Simulation summary

crystal & case & method & remark & C_Q (e²qQ/h) of ⁷¹Ga [MHz] \\
\hline
a-Ga₂O₃ & Ga atom (bonded to 5 O at 1.85 to 2.06 Å), undefected host, quenched structure no. 6 & HSE06 on r2SCAN geometries & such values missed their lab check; a learned potential made the glass & -11.3 \\